Calculated properties

Within PBEsol, ordered ZnSe<sub>0.8</sub>Te<sub>0.2</sub> (R3m) (remark: without LO-TO splitting) is found to have a highest-frequency Γ mode without LO–TO splitting of 238 cm⁻¹.
Within optB88-vdW, MgCd2Zn2Se5 (I-4m2) is found to have a direction-averaged hole mass m<sub>h</sub> (harmonic mean) of 0.249 mₑ.